| crystal | case | theory | remark | result |
|---|---|---|---|---|
| XeF2 adsorbed on bare monoclinic HfO2(-111) | coverage 0.76 per nm², intact | HSE06-D3//r²SCAN+rVV10 | not checked against measurements; at best metastable, as a reacted form is lower in r2SCAN+rVV10 | ΔE_ads (negative means binding) -0.94 eV |
| single H2 molecule in an interstitial position in amorphous 2:1 In-Zn oxide | averaged over sites bordering voids | HISS | a learned potential made the glass; not checked against measurements; only 4 of 8 sites gave a value | lowest single-hop barrier (charge 0, from one H on metal and a hydroxyl to H2) 0.77 eV; minimum activation energy for one-step splitting of H2 into one metal-bonded H and one OH group at charge 0 0.61 eV; lowest single-hop diffusion barrier for H2 (q = 0) 0.88 eV |
| Al(CH3)I2* → Al(CH3)I* + I* on Mo(321) | - | rev-vdW-DF2 | this method missed its lab check; no saddle, as the path falls straight to the products; a reactant or product has no intact minimum | energy of the highest point on the proposed path relative to the gas-phase reactant -3.02 eV |
| gas-phase dissociation BBr3(NCMe) → BBr3 + MeCN | NCMe: acetonitrile | ωB97M-V//ωB97X-D3(BJ) | not checked against measurements | 0 K bond dissociation energy 0.46 eV |
| amorphous ternary oxide containing indium and zinc in a mole ratio of 1 to 3 | Zn atom (bonded to 4 O; 2.50 Å from the defect) at interstitial H (charge +1; as a hydroxyl; nearest metals Zn at 2.5 Å, In at 2.6 Å, Zn at 2.6 Å, Zn at 2.6 Å and Zn at 2.6 Å) | r²SCAN | not checked against measurements; a learned potential made the glass; without the cell's charged background, about 0.2 eV higher per unit of positive charge; with the core hole its sign may differ | initial-state Zn 1s core-level binding energy shift relative to the Zn average in the defect-free film 0.45 eV; defect-induced initial-state shift in the Zn 1s binding energy of the same atom 0.17 eV |
| O dangling bond (backed by one Si) with added H near the interface of SiO2 on Si0.75Ge0.25(110) strained to Si | at a depth of 5.8 Å in amorphous SiO2 from interface 1 | r²SCAN | one site in one model; shallow levels aren't counted; a lower structure may be missing | stable charge state across the Si0.75Ge0.25 band gap 0.00 e |
| bilayer H-MoTe2 at 0° twist with the stacking sequence AbA BcB | ε_biaxial = +4%, registry given bottom first, anions in caps | HSE06-D3(BJ) on r²SCAN+rVV10 geometries | not checked against measurements | electrostatic potential difference (vacuum above minus vacuum below) -70.3 mV |
| gas-phase reaction BCl2(NEt2) → BCl2(NHEt) + C2H4 | - | CCSD(T)//PBE0-D3(BJ) | not checked against measurements | enthalpy change of the reaction at 298 K 77.7 kJ mol⁻¹ |
| perovskite-type AgNbO3 | relaxed to zero stress, P21/c symmetry, referred to the pseudocubic cell with a ≤ b ≤ c | r²SCAN+rVV10 | this method missed its lab check | frequency of the a-polarised soft phonon 156 1/cm; frequency of the soft mode polarized along b 156 1/cm; wavenumber of the soft transverse optical phonon polarised along c 200 1/cm; a-axis soft-mode contribution normalized to the a-axis ionic dielectric constant 0.47; fraction of the b-axis ionic permittivity due to the soft mode 0.47; soft-mode share of the c-axis lattice permittivity 0.20 |
| the reaction N2H4* → NH2NH* + H* on Ru(0001) precovered with 11.8 O per nm² | 1.02 nm² cell | rev-vdW-DF2 | not checked against measurements | reaction energy with each species adsorbed separately 0.09 eV |
| fully CH3-functionalized Si(111), one CH3 per top-layer atom | surface C atom (bonded to 3 H, and to C of the adsorbate; 2.1 Å above the adsorbate-free surface's top heavy atom) beside reacted CO2 (turned into C2H3O2 (with CH3 from the slab, on Si)), coverage 0.87 × 10¹⁴ cm⁻² | r²SCAN ΔSCF on r²SCAN+rVV10 geometries | other products may be lower | C 1s core-electron binding energy (CEBE) from the adsorbate-free substrate's vacuum level on a scale anchored to one measured line 289.77 eV |
| aqueous half-reaction [V(H2O)6]³⁺ + e⁻ ⇌ [V(H2O)6]²⁺ | - | LC-ωPBE-D3(BJ)/SMD//B3LYP-D4 with no outer waters and a literature proton hydration energy | the same calculation in ωB97M-V/SMD missed its lab check; the method's mean absolute error on like measurements is 0.44 V | standard-state reduction potential referenced to SHE 0.66 V |
| defect complex of an oxygen vacancy and an added nitrogen atom near the a-SiO2/a-InGaZnO4 heterointerface (model 2) | at a depth of 1.2 Å in amorphous InGaZnO4 from interface 1 | HSE06 | one site in one model; not checked against measurements | Eb(N) at constant q = +1 (vs. free N atom, Eb > 0 means bound) 4.18 eV; Eb(N) at constant q = 0 (vs. free N atom, Eb > 0 means bound) 4.26 eV |
| gaseous WOCl2⁻ | doublet, anion of: dichlorooxotungsten | ωB97X-D3(BJ) | - | harmonic vibrational frequency of mode 1 of 6 (ascending order) 88 1/cm; harmonic vibrational frequency of mode 2 of 6 (ascending order) 134 1/cm; harmonic vibrational frequency of mode 3 of 6 (ascending order) 186 1/cm; harmonic vibrational frequency of mode 4 of 6 (ascending order) 345 1/cm; harmonic vibrational frequency of mode 5 of 6 (ascending order) 359 1/cm; harmonic vibrational frequency of mode 6 of 6 (ascending order) 1041 1/cm |
| am-Al2O3 with a surface OH concentration of 7.2 per nm² | N atom (bonded to 2 C, and to Al of the surface) of intact adsorbed imidazole, coverage 0.90 × 10¹⁴ cm⁻² | HSE06 ΔSCF on r²SCAN+rVV10 geometries | one small patch, and a learned potential made the glass; the surface is metastable, as it has a lower form | N 1s core-electron binding energy (CEBE) from the adsorbate-free substrate's vacuum level on a scale anchored to one measured line 405.55 eV |
| the reaction Rh(CH2CHCH2)(CO)2* → Rh(CH2CHCH2)(CO)* + CO* on Rh(111) | - | optB88-vdW//rev-vdW-DF2 | the same calculation in rev-vdW-DF2 missed its lab check | ETS − EIS, with the adsorbed reactant as initial state 0.26 eV; apparent activation barrier, referenced to the gas-phase reactant -2.99 eV |